Q: What does PBE give for intermetallic Co3Ir (Pmm2) (+2% biaxial strain in the (001) plane)?
A: The density of states within about 0.2 eV of the Fermi level is 1.118 states/eV per atom, the spin polarisation near the Fermi level is -30.81 %, the largest spin moment on one atom is 1.828 μB, the energy relative to the unstrained cell is 11.35 meV/atom and the mean in-plane stress, positive in tension is 7.607 GPa.

Task: estimate the r²SCAN result for intermetallic Mg5LaY4 (P4/mmm).
Answer: density of states within about 0.2 eV of the Fermi level 1.143 states/eV per atom

Task: estimate the PBE result for perovskite KCoF3 (Pm-3m) (remark: not the ground state).
Answer: density of states within about 0.2 eV of the Fermi level 0.923 states/eV per atom, spin polarisation near the Fermi level -100 % and largest spin moment on one atom 2.810 μB
Experiment gives it an ordered moment of 3.3 μB (perovskite, for Co).

Q: What does PBEsol give for Ti3VSi4 (titanium vanadium silicide) (Pmmm) (-1.2% uniaxial strain along [100])?
A: The density of states within about 0.2 eV of the Fermi level is 0.602 states/eV per atom and the uniaxial stress, positive in tension is -1.913 GPa.

Task: estimate the LDA result for Mo.
Answer: density of states within about 0.2 eV of the Fermi level 0.621 states/eV per atom, mean Fermi velocity 8.072 10⁵ m/s, shear modulus (Hill average) 129.8 GPa, Young's modulus (Hill average) 340.1 GPa, elastic constant C11 513.2 GPa and elastic constant C12 189.4 GPa
In the lab, it shows a shear modulus of 125 GPa (polycrystal, 293 K), a Young's modulus of 324 GPa (wire), a C11 of 460 GPa (single crystal, 293 K, ultrasonic) and a C12 of 176 GPa (bcc, single crystal, 298 K).

Task: estimate the PBEsol result for VNbO4 (vanadium niobium oxide) (Cmmm).
Answer: density of states within about 0.2 eV of the Fermi level 0.564 states/eV per atom, spin polarisation near the Fermi level 82.55 % and largest spin moment on one atom 1.482 μB

Q: What does PBEsol give for NaFe2O3 (sodium iron oxide) (P-3m1) (+1.5% uniaxial strain along [1-100]) (remark: not the ground state; doubtful)?
A: The density of states within about 0.2 eV of the Fermi level is 0.406 states/eV per atom and the spin polarisation near the Fermi level is -80.34 %.

Task: estimate the PBEsol result for intermetallic NaGa4 (I4/mmm).
Answer: density of states within about 0.2 eV of the Fermi level 0.208 states/eV per atom

Task: estimate the PBE result for Pt2Ni2GeSi3 (P4mm).
Answer: density of states within about 0.2 eV of the Fermi level 0.276 states/eV per atom

Task: estimate the PBE result for MgHg2N2 (magnesium mercury nitride) (P-3m1).
Answer: density of states within about 0.2 eV of the Fermi level 0.463 states/eV per atom

Q: What does PBE give for NiSi (nickel silicide) (P213) (on the lattice of IrSi)?
A: The density of states within about 0.2 eV of the Fermi level is 0.407 states/eV per atom.

Q: What does PBEsol give for ordered Zr0.5Ti0.5C (R-3m)?
A: The density of states within about 0.2 eV of the Fermi level is 0.154 states/eV per atom, the mean Fermi velocity is 5.479 10⁵ m/s, the Drude plasma energy (mean over directions) is 3.405 eV, the Drude plasma energy (in the basal plane) is 3.341 eV, the Drude plasma energy (along c) is 3.528 eV and the resistivity times mean free path, ρλ (mean over directions) is 26.75 10⁻¹⁶ Ω m².

Q: What does PBEsol give for Cu2PF (P-4m2)?
A: The density of states within about 0.2 eV of the Fermi level is 0.284 states/eV per atom and the mean Fermi velocity is 5.855 10⁵ m/s.

Q: What does r²SCAN give for V3PtSi4 (vanadium platinum silicide) (Pm)?
A: The density of states within about 0.2 eV of the Fermi level is 0.537 states/eV per atom, the spin polarisation near the Fermi level is -40.70 % and the largest spin moment on one atom is 1.287 μB.

Q: What does SCAN give for TiC (P63/mmc)?
A: The density of states within about 0.2 eV of the Fermi level is 0.103 states/eV per atom.

Q: What does PW91 give for WPCl (P-6m2)?
A: The density of states within about 0.2 eV of the Fermi level is 0.640 states/eV per atom.

Task: estimate the PBE result for rock-salt ScN (Fm-3m).
Answer: density of states within about 0.2 eV of the Fermi level 0.022 states/eV per atom, shear modulus (Hill average) 155.8 GPa, Young's modulus (Hill average) 370.9 GPa, elastic constant C11 389.3 GPa, elastic constant C12 104.9 GPa and elastic constant C44 165.5 GPa

Task: estimate the LDA result for GeTa2C2Sn (P3m1) (+1% biaxial strain in the (0001) plane).
Answer: density of states within about 0.2 eV of the Fermi level 0.577 states/eV per atom, energy relative to the unstrained cell 2.293 meV/atom and mean in-plane stress, positive in tension 2.254 GPa

Task: estimate the r2SCAN+rVV10 result for WReSe4 (tungsten rhenium selenide) (P-6m2).
Answer: density of states within about 0.2 eV of the Fermi level 0.367 states/eV per atom, spin polarisation near the Fermi level 74.11 % and largest spin moment on one atom 0.884 μB

Q: What does PBEsol give for intermetallic CuNi3Sn2Bi (Cm) (+2% uniaxial strain along [001])?
A: The density of states within about 0.2 eV of the Fermi level is 0.528 states/eV per atom, the energy relative to the unstrained cell is 1.392 meV/atom and the uniaxial stress, positive in tension is 1.154 GPa.

Q: What does LDA give for intermetallic MoAg (Cmmm) (+2% uniaxial strain along [001])?
A: The density of states within about 0.2 eV of the Fermi level is 0.734 states/eV per atom, the energy relative to the unstrained cell is 1.878 meV/atom and the uniaxial stress, positive in tension is 2.547 GPa.

Task: estimate the PBE result for ordered InTe0.5S0.5 (R-3m).
Answer: density of states within about 0.2 eV of the Fermi level 0.531 states/eV per atom and mean Fermi velocity 6.663 10⁵ m/s

Q: What does PBE give for Li2NbOsS6 (lithium niobium osmium sulfide) (R-3)?
A: The density of states within about 0.2 eV of the Fermi level is 0.707 states/eV per atom.

Q: What does WC give for TiPtSi2 (titanium platinum silicide) (P21/m)?
A: The density of states within about 0.2 eV of the Fermi level is 0.325 states/eV per atom.

Q: What does PBEsol give for Ta2NbN3 (tantalum niobium nitride) (P-6) (-1% biaxial strain in the (0001) plane)?
A: The density of states within about 0.2 eV of the Fermi level is 0.103 states/eV per atom, the energy relative to the unstrained cell is 5.121 meV/atom and the mean in-plane stress, positive in tension is -7.129 GPa.

Task: estimate the PBE result for hcp Pd.
Answer: density of states within about 0.2 eV of the Fermi level 2.425 states/eV per atom and mean Fermi velocity 2.168 10⁵ m/s

Task: estimate the PBE result for 3R-NbS2.
Answer: density of states within about 0.2 eV of the Fermi level 0.850 states/eV per atom and mean Fermi velocity 2.534 10⁵ m/s

Q: What does r2SCAN+rVV10 give for intermetallic Fe2PtCo (Pmmm)?
A: The density of states within about 0.2 eV of the Fermi level is 0.804 states/eV per atom, the mean Fermi velocity is 3.549 10⁵ m/s, the spin polarisation near the Fermi level is -67.32 % and the largest spin moment on one atom is 3.026 μB.

Task: estimate the LDA result for HfVB2 (hafnium vanadium boride) (Pmn21) (on the lattice of HfTiB2).
Answer: density of states within about 0.2 eV of the Fermi level 0.437 states/eV per atom

Task: estimate the PBEsol result for Lu3Mn3Ga2Si (lutetium manganese gallium silicide) (P-6) (-2% biaxial strain in the (0001) plane).
Answer: density of states within about 0.2 eV of the Fermi level 0.899 states/eV per atom, spin polarisation near the Fermi level -33.15 %, largest spin moment on one atom 2.470 μB, energy relative to the unstrained cell 5.185 meV/atom and mean in-plane stress, positive in tension -2.471 GPa

Q: What does LDA give for SnReTe4 (tin rhenium telluride) (P2/m)?
A: The density of states within about 0.2 eV of the Fermi level is 0.499 states/eV per atom.

Task: estimate the PBE result for BaPbZrNbO6 (Pmmm).
Answer: density of states within about 0.2 eV of the Fermi level 0.305 states/eV per atom